When trigonal CTiV (No. 156) ((1,1) superlattice) is calculated with DFT-HSE06, the average DOS within approximately ±0.4 eV of the Fermi level is 0.646 states/eV per atom. When SrCu2O3 (Pmmn) (-1.5% uniaxial strain along [001], other dimensions held) is calculated with optB88-vdW, the average DOS within approximately ±0.4 eV of the Fermi level is 0.296 states/eV per atom. We ran OFR2 on HfTa2Zr3N6 (P-6m2) (on the lattice of HfTa2Nb3N6) and found that its average DOS within approximately ±0.4 eV of the Fermi level is 0.348 states/eV per atom. When rhombohedral SrCaPt$_{3}$Zn (No. 160) is calculated with TM (remark: doubtful: the cell isn't fully relaxed), the average DOS within approximately ±0.4 eV of the Fermi level is 0.357 states/eV per atom and the ΔH$_{mix}$ relative to Ca$_{2}$Pt$_{3}$Zn (R$\bar{3}$m) and Sr$_{2}$Pt$_{3}$Zn (R$\bar{3}$m) is 7.609 meV/atom. We ran DFT-r2SCAN on hexagonal Zr$_{6}$NiIn$_{2}$ (No. 189) and found that its average DOS within approximately ±0.4 eV of the Fermi level is 1.085 states/eV per atom. When orthorhombic Sc$_{2}$PdAg (No. 71) is calculated with DFT-r2SCAN, the average DOS within approximately ±0.4 eV of the Fermi level is 0.731 states/eV per atom. When Ta2NbRu6Pt3 (C2/m) (at 4 GPa) is calculated with DFT-PBEsol, the average DOS within approximately ±0.4 eV of the Fermi level is 0.715 states/eV per atom. When Pt6SnPb5 (R32) is calculated with rev-vdW-DF2, the average DOS within approximately ±0.4 eV of the Fermi level is 0.480 states/eV per atom. When orthorhombic Sr$_{4}$Pd$_{4}$SbAs$_{3}$ (No. 44) is calculated with DFT-r2SCAN (remark: doubtful), the average DOS within approximately ±0.4 eV of the Fermi level is 0.568 states/eV per atom. When orthorhombic Sc$_{3}$ZrTi$_{2}$Co$_{6}$ (No. 65) is calculated with optB88-vdW, the average DOS within approximately ±0.4 eV of the Fermi level is 0.794 states/eV per atom, the spin polarization P close to the Fermi level is 8.60 % and the largest on-site spin moment is 0.656 Bohr magnetons. When Co4Ni4AsP3 (I4mm) is calculated with r2SCAN+rVV10 (remark: doubtful: the average over energy may be far from the value at the Fermi level itself, and can even change the other way), the average DOS within approximately ±0.4 eV of the Fermi level is 0.352 states/eV per atom. We ran DFT-PBEsol on hexagonal VMo$_{2}$AlC$_{2}$ (No. 194) (fixed TiMo$_{2}$AlC$_{2}$ cell) and found that its average DOS within approximately ±0.4 eV of the Fermi level is 0.638 states/eV per atom. When bcc In is calculated with rev-vdW-DF2, the average DOS within approximately ±0.4 eV of the Fermi level is 0.473 states/eV per atom. When orthorhombic Ti$_{8}$PbGe$_{3}$ (No. 44) (2.5 GPa) is calculated with DFT-r2SCAN, the average DOS within approximately ±0.4 eV of the Fermi level is 0.717 states/eV per atom. When W3TiSi8 (P4/mmm) is calculated with DFT-PBEsol, the average DOS within approximately ±0.4 eV of the Fermi level is 0.223 states/eV per atom, the G$_{H}$ is 172.4 GPa, the E$_{VRH}$ is 405.5 GPa, the elastic modulus C$_{11}$ is 359.2 GPa, the elastic modulus C$_{12}$ is 146.7 GPa and the elastic modulus C$_{13}$ is 101.4 GPa. When orthorhombic Nb$_{2}$MoPt (No. 71) is calculated with SG4, the average DOS within approximately ±0.4 eV of the Fermi level is 1.060 states/eV per atom. We ran DFT (LDA) on tetragonal Ta$_{2}$Mo$_{4}$CrWN$_{4}$ (No. 107) and found that its average DOS within approximately ±0.4 eV of the Fermi level is 0.398 states/eV per atom, its spin polarization P close to the Fermi level is 23.35 % and its largest on-site spin moment is 2.226 Bohr magnetons. We ran MS1 on Sc3AlN (Pm-3m) and found that its average DOS within approximately ±0.4 eV of the Fermi level is 0.449 states/eV per atom. We ran DFT-r2SCAN on tetragonal Ta$_{2}$NbAu (No. 123) and found that its average DOS within approximately ±0.4 eV of the Fermi level is 0.833 states/eV per atom. We ran rVV10 on trigonal TiMo$_{3}$S$_{6}$Te$_{2}$ (No. 156) (fixed ZrMo$_{3}$S$_{6}$Te$_{2}$ cell) and found that its average DOS within approximately ±0.4 eV of the Fermi level is 0.267 states/eV per atom, its spin polarization P close to the Fermi level is 7.46 % and its largest on-site spin moment is 0.106 Bohr magnetons. When rhombohedral Y$_{3}$ZrCo$_{6}$Al$_{2}$ (No. 160) is calculated with r2SCAN+rVV10, the average DOS within approximately ±0.4 eV of the Fermi level is 0.949 states/eV per atom and the ΔH$_{mix}$ relative to Zr$_{2}$Co$_{3}$Al (R$\bar{3}$m) and Y$_{2}$Co$_{3}$Al (R$\bar{3}$m) is 14.67 meV/atom. When trigonal GeSi$_{5}$C$_{5}$Sn (No. 156) (biaxial ε$_{∥}$ = -0.8%, (0001) plane) is calculated with SCAN, the average DOS within approximately ±0.4 eV of the Fermi level is 0.107 states/eV per atom. When tetragonal Y$_{6}$Co$_{4}$NiPd (No. 139) (uniaxially strained by +1.2% along [100]) is calculated with DFT-r2SCAN, the average DOS within approximately ±0.4 eV of the Fermi level is 0.461 states/eV per atom, the spin polarization P close to the Fermi level is 20.88 %, the largest on-site spin moment is 1.369 Bohr magnetons, the E$_{strained}$ − E$_{unstrained}$ is 1.097 meV/atom and the axial stress under uniaxial loading (tensile positive) is 1.421 GPa. When BaSrBi10 (C2/m) (+4.5% shear strain between [010] and [100]) is calculated with DFT-HSE06, the average DOS within approximately ±0.4 eV of the Fermi level is 0.442 states/eV per atom and the stress in shear is 0.468 GPa.